Computed values

| Crystal | Case | Functional | Remark | Solution energy relative to an isolated Cs atom [eV] |
|---|---|---|---|---|
| cesium interstitial in amorphous La2O3 | in charge state +1, E_F = (E_VBM + E_CBM)/2, averaged over the most favourable site per cell | DD-PBE0 on r2SCAN geometries | not checked against measurements; a learned potential made the glass; the glass settled further in some cells; this method may prefer other sites | -1.15 |